ordered Ge0.5Si0.5C (space group R3m), ε = +1% along [0001], all other strain components zero / SOGGA11 / ΔE vs. the undeformed cell 1.531 meV per atom / uniaxial stress σ (positive in tension) 4.401 GPa
NbPtCuAl (space group F-43m) / MACE-MPA-0 (machine-learned potential) / elastic constant C11 171.3 GPa / elastic constant C12 178.9 GPa / elastic constant C44 70.34 GPa
lead cadmium selenide (PbCdSe2) (space group R3m), keeping the PbHgSe2 lattice / DFT (LDA) (remark: without LO-TO splitting) / top zone-centre optical mode 184 1/cm
NbPt2 (space group Fd-3m) / MACE-MPA-0 (machine-learned potential) / Hill shear modulus 121.2 GPa / Young's modulus E in the Hill approximation 305.9 GPa / elastic constant C11 339.0 GPa / elastic constant C12 151.7 GPa / elastic constant C44 144.0 GPa / Poisson's ratio (Hill) 0.262
hafnium nitride (Hf4N3) (space group I4/mmm) / DFT (r2SCAN) / DOS within ~0.2 eV of E_F 0.423 states/eV per atom
Nb4ZnSiC2 (space group P-6m2) / SevenNet-0 (machine-learned potential) / elastic constant C44 69.29 GPa / Poisson's ratio (Hill) 0.347 / longitudinal wave speed c_L in a polycrystal 5.815 km/s / transverse acoustic velocity v_T in polycrystalline form 2.816 km/s / Debye temperature from elastic wave velocities 385.9 K
zirconium titanium platinum silicide (ZrTi2Pt3Si3) (space group P3m1), (0001) biaxial strain, ε = -1% / PET-OMat-S (machine-learned potential) / volume per atom 17.6 A^3/atom
Pb2SeTe (space group P4/nmm), +1.6% biaxial strain in the (001) plane / GFN1-xTB (tight binding) / ΔE vs. the undeformed cell 12.56 meV per atom / average in-plane stress (tensile positive) 4.266 GPa
CsRb2PF6 (space group R3) / SevenNet-0 (machine-learned potential) / volume per atom 21.5 A^3/atom
Sr-Mg-Zn-Al compound SrMgZnAl2 (space group Imm2) / SevenNet-l3i5 (machine-learned potential) / volume per atom 22.9 A^3/atom
Cd2AlBiO6 (space group R3) / DFT-PBEsol / ΔE_f -1.49 eV/atom
scandium indium aluminum nitride (Sc2InAlN4) (space group Pm), (010) biaxial strain, ε = +0.5% / DFT (r2SCAN) / volume per atom 13.6 A^3/atom
Ir-In compound IrIn2 (space group P4/mmm) / AM05 / ΔE_f -0.10 eV/atom
Mo4GeC2Sb (space group P-6m2), keeping the Nb4GeC2Sb lattice / DFT (r2SCAN) / DOS within ~0.2 eV of E_F 0.620 states/eV per atom
In3Ga3Sb2P4 (space group Cm) / DFT-PBEsol / volume per atom 25.2 A^3/atom
Mg4Rh3Cu (space group R-3m) / PET-OMat-S (machine-learned potential) (remark: without LO-TO splitting) / top zone-centre optical mode 310 1/cm
Mn4SSeTe2 (space group R3m) / DFT (r2SCAN) / ΔE_f -0.72 eV/atom
tin niobium telluride (Sn2NbTe6) (space group C2/m) / rev-vdW-DF2 / DOS within ~0.2 eV of E_F 0.587 states/eV per atom
MgRu2ZnGa2 (space group P-3m1) / PBEsol+DMFT / calculated band gap E_g 0.00 eV
Al-Mo-Ni compound Al2MoNi (space group Cmmm) / SG4 / DOS within ~0.4 eV of E_F 0.626 states/eV per atom
NbS2F2 (space group P-1), at 1 GPa / DD-RSH-CAM / calculated band gap E_g 3.46 eV
magnesium hafnium nitride (MgHfN2) (space group P3m1) / HISS / volume per atom 12.3 A^3/atom
Cd2PbS2Se (space group P1) / GLLB-SC / calculated minimum vertical band gap 2.008 eV
Co2Al2Si (space group P-3m1), +1% uniaxial strain along [0001] / r2SCAN+rVV10 / volume per atom 12.7 A^3/atom
zinc tin sulfide (Zn4SnS5) (space group I4/mmm) / DFT (LDA) / volume per atom 16.9 A^3/atom
gold indium fluoride (Au5InF8) (space group I-4), keeping the Ag5InF8 lattice / hybrid DFT (HSE06) / DOS within ~0.4 eV of E_F 0.293 states/eV per atom
zinc-blende SiGe (space group F-43m), +1.5% uniaxial strain along [110] / DFT (r2SCAN) / mass per unit volume 3.890 g/cm^3 / nearest-neighbor distance averaged over all atoms 2.402 angstrom / shortest center-to-vertex distance in the Si coordination polyhedron 2.402 angstrom / distance from silicon to the furthest atom in its first coordination sphere 2.415 angstrom / average strain perpendicular to the loading direction -0.279 %
full-Heusler TiFe2Si / DFT (r2SCAN) / ΔE_f -0.53 eV/atom
CMn2 (space group P-3m1), keeping the CV2 lattice / DFT (r2SCAN) / DOS within ~0.2 eV of E_F 0.599 states/eV per atom / mean Fermi velocity ⟨v_F⟩ 3.494 10⁵ m/s / spin polarization near the Fermi level -36.60 % / largest local magnetic moment (spin contribution) 2.742 Bohr magnetons
GeSn2Se6 (space group C2/m) / SCAN+rVV10 / ΔE_f -0.26 eV/atom
Ti-Ru-Co-Ga compound TiRuCoGa (space group F-43m), at 8 GPa / HISS / volume per atom 12.3 A^3/atom
Heusler NbNi2Ga (space group Fm-3m) / DFT-PBEsol / DOS within ~0.2 eV of E_F 0.608 states/eV per atom / mean Fermi velocity ⟨v_F⟩ 3.217 10⁵ m/s